Compound  Symmetry  System  Method  Remark  Result
CH3C(CH)OH/Ir(100)  -  -  optB88-vdW//rev-vdW-DF2  the same calculation in rev-vdW-DF2 missed its lab check  ΔEf (vs. CH4(g), H2O(g), H2(g)) 1.88 eV
the reaction CH3OH* → CH3* + OH* on Rh(111) precovered with 2.5 Me-amd per nm²  -  1.57 nm² cell, Me-amd: N,N'-dimethylacetamidinate  rev-vdW-DF2  this method missed its lab check on clean surfaces' barriers; the barrier may be too high, as the path starts above the reactants' lowest state  activation energy from the adsorbed reactant 1.93 eV; reverse activation barrier from the separately adsorbed products 2.04 eV; ETS relative to the gas-phase reactant 1.19 eV
phosphorus at a Σ = 19 (331)[1-10] symmetrical tilt boundary in an fcc copper bicrystal  -  substituting on the most open Cu site, one solute atom per 1.11 nm²  DFT-r2SCAN  this method missed its lab check  energy change on moving the solute from a substitutional site in bulk Cu to the segregation site -0.41 eV
rutile SnO2  P42/mnm  Mn on Sn's site, charge -1, spin 2, about C2h symmetry, nucleus: O with 2 Sn at 2.00 to 2.01 Å and 1 Mn at 2.12 Å, 2.12 Å from the atom with the most spin, mean of 2 alike  DFT-HSE06  -  isotropic hyperfine interaction with the oxygen-17 nucleus -13.1 MHz; uniaxial hyperfine constant b of the oxygen-17 nucleus (A∥ = a + 2b) -1.58 MHz; ¹⁷O nuclear quadrupole coupling e²Qq/h 5.79 MHz; asymmetry of the EFG tensor 0.78; Voronoi atomic spin population ρ 0.055 electrons; s-orbital spin population in the atom's PAW sphere 0.006 electrons